First-principles data

Calculations on scission of CHOH* into HCO* and H* on γ-TiAl(110) terminated by Al with r2SCAN+rVV10//rev-vdW-DF2 (remark: not checked against measurements; the slab's lower magnetic state isn't used) yield a reaction energy E_rxn, non-interacting separate adsorbates of -1.32 eV.
Calculations on the reaction Hf(NEtMe)4 → Hf(NEtMe)3* + NEtMe* (Hf(NEtMe)4 = tetrakis(ethylmethylamido)hafnium) at a full inhibitor layer of acetic acid (bound by AcOH → C2H3O2* + ½ H2; 7.6 per nm²), less one molecule per cell, on clean (0001) facet of Ru (in-plane cell area 1.57 nm², pressure of the gas 10 Pa) with transition-state theory on optB88-vdW//r2SCAN+rVV10 (remark: not checked against measurements; from a constrained structure, not a true saddle; the final products' energy is unknown; with estimated vibrations) yield a log10 of the net rate per site in s⁻¹ at 150 °C, for this reaction in the absence of competing ones of -41.0, a log10 of the net rate per site in s⁻¹ at 250 °C, for this reaction in the absence of competing ones of -34.5 and a log10 of the net rate per site in s⁻¹ at 350 °C, for this reaction in the absence of competing ones of -30.0.
Calculations on an In atom (bonded to 5 O; to 6 O without the defect; 2.45 Å from the defect) at an O vacancy (charge +2; the missing O was bonded to 2 In and 1 Ga; nearest metals In at 2.4 Å, In at 2.5 Å, Ga at 3.0 Å, In at 3.2 Å and Ga at 3.4 Å) in a-InGaO (In:Ga = 3:1) with r2SCAN (remark: such values missed their lab check, which had only other elements; a learned potential made the glass) yield a ¹¹⁵In quadrupolar coupling constant C_Q of 238 MHz and a η (EFG) of 0.65.
With PBEsol + transition-state theory with r2SCAN vibrations, we obtain for the vacancy left by removing one Ni atom from the Al/Ni-terminated (110) surface of CsCl-type NiAl (bulk-terminated surface) (remark: the same calculation in r2SCAN missed its lab check on pure metals' adatoms) a log10 of the surface-defect hopping diffusivity in cm²/s at 300 °C, parallel to [001] of -19.0, a log10 of the mass-transfer surface diffusivity δ_s·D_s in cm^3/s along [001] at 100 °C, stoichiometric composition of -45.7, a log10 of the mass-transfer surface diffusivity δ_s·D_s in cm^3/s along [001] at 300 °C, stoichiometric composition of -32.9 and a log10 of the mass-transfer surface diffusivity δ_s·D_s in cm^3/s along [001] at 400 °C, stoichiometric composition of -29.3.